Computed values

Calculations on GdTiMoO6 [P212121, no. 19] with r²SCAN+U yield a ρ of 6.19 g/cm^3 and a ΔE vs. competing phases of 16 meV atom⁻¹.
With DFT-r2SCAN, we obtain for Ba2LaAuO6 [R-3, no. 148] a ρ of 7.39 g/cm^3, a ΔE vs. competing phases of 12 meV atom⁻¹ and a crystal binding energy relative to isolated atoms of 5.11 eV/atom.
Calculations on ZrRhAs [F-43m] with DFT-r2SCAN yield a ρ of 7.98 g/cm^3, a ΔE vs. competing phases of 9 meV atom⁻¹ and a crystal binding energy relative to isolated atoms of 5.82 eV/atom.
Calculations on K2CoPt2S4 [C2/m, no. 12] with DFT-r2SCAN yield a ρ of 5.20 g/cm^3, a ΔE vs. competing phases of 38 meV atom⁻¹ and a crystal binding energy relative to isolated atoms of 4.11 eV/atom.
With DFT-r2SCAN, we obtain for LuScAl6 [Fm-3m, no. 225] a ρ of 4.52 g/cm^3, a ΔE vs. competing phases of 6 meV atom⁻¹, a crystal binding energy relative to isolated atoms of 4.20 eV/atom and an electronic DOS g(EF) of 0.26 per eV per atom.
Calculations on cesium telluride [P42/mnm, no. 136] with DFT-r2SCAN yield a ρ of 2.97 g/cm^3, a ΔE vs. competing phases of 121 meV atom⁻¹ and a crystal binding energy relative to isolated atoms of 2.33 eV/atom. Experimentally, Cs2Te (Pnma) has a density of 4.3 g/cm³ (pycnometric).
With DFT-r2SCAN, we obtain for CdMn4S5 [I4/m, no. 87] a ρ of 4.56 g/cm^3, a ΔE vs. competing phases of 68 meV atom⁻¹ and a crystal binding energy relative to isolated atoms of 3.87 eV/atom.
With r²SCAN+rVV10, we obtain for Cs6BeBi2Te [R-3m, no. 166] a ρ of 4.21 g/cm^3, a ΔE vs. competing phases of 39 meV atom⁻¹ and a crystal binding energy relative to isolated atoms of 2.28 eV/atom.
With DFT-r2SCAN, we obtain for magnesium polonide [R-3m, no. 166] a ρ of 6.71 g/cm^3, a ΔE vs. competing phases of 55 meV atom⁻¹ and a crystal binding energy relative to isolated atoms of 2.66 eV/atom. Measurements on MgPo (NiAs type, P63/mmc) find a density of 6.7 g/cm³ (calculated from lattice parameters).
With DFT-r2SCAN, we obtain for Sr3Pd2Cu4As6 [I-4m2, no. 119] a ρ of 6.80 g/cm^3, a ΔE vs. competing phases of 16 meV atom⁻¹, a crystal binding energy relative to isolated atoms of 3.77 eV/atom and an electronic DOS g(EF) of 0.24 per eV per atom.
With r²SCAN+U, we obtain for LiWOF4 [P4/n, no. 85] a ρ of 5.27 g/cm^3 and a ΔE vs. competing phases of -8 meV atom⁻¹.
Calculations on LiGe2As2 [R-3m, no. 166] with rev-vdW-DF2 yield a ρ of 4.95 g/cm^3, a ΔE vs. competing phases of 36 meV atom⁻¹ and an electronic DOS g(EF) of 0.33 per eV per atom.
Calculations on 2H-tungsten ditelluride [P63/mmc, no. 194] with r²SCAN+D4 yield a ρ of 9.38 g/cm^3 and a ΔE vs. competing phases of 31 meV atom⁻¹. In experiments on WTe2 (Pmn21), the density is 9.43 g/cm³.
Calculations on Hf2BeGeTe [P-6m2, no. 187] with r²SCAN+rVV10 yield a ρ of 10.40 g/cm^3, a ΔE vs. competing phases of 24 meV atom⁻¹, a crystal binding energy relative to isolated atoms of 5.47 eV/atom and an electronic DOS g(EF) of 0.17 per eV per atom.
With r²SCAN+rVV10, we obtain for RbBiO3 [Pm-3m, no. 221] a ρ of 7.52 g/cm^3, a ΔE vs. competing phases of 59 meV atom⁻¹, a crystal binding energy relative to isolated atoms of 3.64 eV/atom and an electronic DOS g(EF) of 0.43 per eV per atom.
With DFT-r2SCAN, we obtain for SnIF [P21, no. 4] a ρ of 5.02 g/cm^3, a ΔE vs. competing phases of 25 meV atom⁻¹ and a crystal binding energy relative to isolated atoms of 3.25 eV/atom.
With DFT-r2SCAN, we obtain for ScGeAsO6 [P312] a ρ of 5.18 g/cm^3, a ΔE vs. competing phases of 21 meV atom⁻¹ and a crystal binding energy relative to isolated atoms of 5.32 eV/atom.
Calculations on ScNbN2 [I41/amd, no. 141] with DFT-r2SCAN yield a ρ of 6.34 g/cm^3, a ΔE vs. competing phases of 146 meV atom⁻¹, a crystal binding energy relative to isolated atoms of 6.74 eV/atom and an electronic DOS g(EF) of 0.25 per eV per atom.
With DFT-r2SCAN, we obtain for Ti4Sn5O18 [P321, no. 150] a ρ of 5.91 g/cm^3, a ΔE vs. competing phases of 67 meV atom⁻¹ and a crystal binding energy relative to isolated atoms of 5.64 eV/atom.
Calculations on Li2SiAs2 [Fdd2, no. 43] with DFT-r2SCAN yield a ρ of 3.29 g/cm^3, a ΔE vs. competing phases of -9 meV atom⁻¹ and a crystal binding energy relative to isolated atoms of 3.25 eV/atom.
With r²SCAN+U, we obtain for Cu8ZnCoTa6O24 [R3, no. 146] a ρ of 8.04 g/cm^3 and a ΔE vs. competing phases of 70 meV atom⁻¹.
With r²SCAN+D4, we obtain for ordered WSe0.8S1.2 [R3m, no. 160] a ρ of 8.21 g/cm^3 and a ΔE vs. competing phases of 13 meV atom⁻¹.
With DFT-r2SCAN, we obtain for Al2GeO5 [C2/c, no. 15] a ρ of 4.76 g/cm^3, a ΔE vs. competing phases of 29 meV atom⁻¹ and a crystal binding energy relative to isolated atoms of 5.89 eV/atom.
With r²SCAN+rVV10, we obtain for CdGeTeSe [P3m1, no. 156] a ρ of 5.79 g/cm^3, a ΔE vs. competing phases of 80 meV atom⁻¹ and a crystal binding energy relative to isolated atoms of 2.97 eV/atom.
With r²SCAN+rVV10, we obtain for Sc4HO2 [P-42m, no. 111] a ρ of 3.16 g/cm^3, a ΔE vs. competing phases of 202 meV atom⁻¹, a crystal binding energy relative to isolated atoms of 5.39 eV/atom and an electronic DOS g(EF) of 0.62 per eV per atom.
With r²SCAN+U, we obtain for Ag4NiCo2MnO8 [P2/m] a ρ of 7.25 g/cm^3 and a ΔE vs. competing phases of 12 meV atom⁻¹.
With DFT-r2SCAN, we obtain for beryllium tetraboride [Im-3m, no. 229] a ρ of 2.49 g/cm^3, a ΔE vs. competing phases of 1132 meV atom⁻¹, a crystal binding energy relative to isolated atoms of 4.68 eV/atom and an electronic DOS g(EF) of 0.18 per eV per atom. In the lab, BeB4 (tetragonal) shows a density of 2.57 g/cm³ (300 K, pycnometric).
With DFT-PBEsol, we obtain for La4In3 [R-3, no. 148] a ρ of 7.20 g/cm^3, a ΔE vs. competing phases of 27 meV atom⁻¹ and an electronic DOS g(EF) of 1.01 per eV per atom.
With r²SCAN+rVV10, we obtain for Rb2PtAs2 [Cmcm, no. 63] a ρ of 5.93 g/cm^3, a ΔE vs. competing phases of 188 meV atom⁻¹, a crystal binding energy relative to isolated atoms of 3.18 eV/atom and an electronic DOS g(EF) of 0.77 per eV per atom.
With DFT-r2SCAN, we obtain for ordered Hf0.5Zr0.5Si [Amm2, no. 38] a ρ of 7.85 g/cm^3, a ΔE vs. competing phases of 3 meV atom⁻¹, a crystal binding energy relative to isolated atoms of 6.28 eV/atom and an electronic DOS g(EF) of 0.23 per eV per atom.
Calculations on MgTi(BO3)2 [R-3, no. 148] with r²SCAN+U yield a ρ of 3.46 g/cm^3 and a ΔE vs. competing phases of 9 meV atom⁻¹.
With DFT-r2SCAN, we obtain for C14 WBe2 [P63/mmc] a ρ of 10.75 g/cm^3, a ΔE vs. competing phases of -97 meV atom⁻¹, a crystal binding energy relative to isolated atoms of 5.51 eV/atom and an electronic DOS g(EF) of 0.31 per eV per atom. Measurements on it find a density of 10.744 g/cm³ (X-ray density).